Simulation summary

At the DFT-r2SCAN level, La₂MnRh₃Ge₄ (P4̄m2) shows a mean Bader atomic volume of lanthanum of 21.3 Å³, a mean Bader atomic volume of manganese of 13.2 Å³, a mean Bader atomic volume of rhodium of 19.3 Å³ and a mean Bader atomic volume of germanium of 18.6 Å³.
At the r²SCAN+U level, RbCuPdF5 (Imma) shows a mean Bader atomic volume of rubidium of 25.2 Å³, a mean Bader atomic volume of copper of 8.7 Å³, a mean Bader atomic volume of palladium of 16.9 Å³ and a mean Bader atomic volume of fluorine of 14.0 Å³.
At the r²SCAN+U level, In₂CrWO₈ (Cmmm) shows a mean Bader atomic volume of indium of 11.2 Å³, a mean Bader atomic volume of chromium of 7.4 Å³, a mean Bader atomic volume of tungsten of 8.6 Å³ and a mean Bader atomic volume of oxygen of 12.8 Å³.
At the r²SCAN+rVV10 level, CuSeF (C2/m) shows a mean Bader atomic volume of copper of 11.6 Å³, a mean Bader atomic volume of selenium of 23.2 Å³ and a mean Bader atomic volume of fluorine of 12.6 Å³.
At the r²SCAN+U level, Fe₃W(PO₄)₆ (R3) shows a mean Bader atomic volume of iron of 7.2 Å³, a mean Bader atomic volume of tungsten of 8.4 Å³, a mean Bader atomic volume of phosphorus of 2.8 Å³ and a mean Bader atomic volume of oxygen of 16.1 Å³.
At the DFT-r2SCAN level, BiInTa₂O₈ (P1̄) shows a mean Bader atomic volume of bismuth of 17.1 Å³, a mean Bader atomic volume of indium of 11.8 Å³, a mean Bader atomic volume of tantalum of 9.2 Å³ and a mean Bader atomic volume of oxygen of 13.2 Å³.
At the DFT-r2SCAN level, Sc6RuP2 (P-62m) shows a mean Bader atomic volume of scandium of 12.7 Å³, a mean Bader atomic volume of ruthenium of 37.4 Å³ and a mean Bader atomic volume of phosphorus of 29.9 Å³.
At the r²SCAN+rVV10 level, AgSnSe (P2₁/c) shows a mean Bader atomic volume of silver of 21.7 Å³, a mean Bader atomic volume of tin of 23.6 Å³ and a mean Bader atomic volume of selenium of 28.6 Å³.
According to DFT-r2SCAN, Na₂PtS₂ (Cmc2₁) has a mean Bader atomic volume of sodium of 9.4 Å³, a mean Bader atomic volume of platinum of 24.4 Å³ and a mean Bader atomic volume of sulfur of 28.4 Å³.
At the DFT-r2SCAN level, Mg2Co3Si (R-3m) shows a mean Bader atomic volume of magnesium of 5.5 Å³, a mean Bader atomic volume of cobalt of 16.9 Å³ and a mean Bader atomic volume of silicon of 17.8 Å³.
According to r²SCAN+rVV10, K2Ag2NpTe4 (C2/m) has a mean Bader atomic volume of potassium of 22.2 Å³, a mean Bader atomic volume of silver of 21.9 Å³, a mean Bader atomic volume of neptunium of 22.1 Å³ and a mean Bader atomic volume of tellurium of 43.2 Å³.
At the DFT-r2SCAN level, Zr₂FeIr₃Si₄ (P4̄m2) shows a mean Bader atomic volume of zirconium of 14.1 Å³, a mean Bader atomic volume of iron of 12.4 Å³, a mean Bader atomic volume of iridium of 24.6 Å³ and a mean Bader atomic volume of silicon of 10.0 Å³.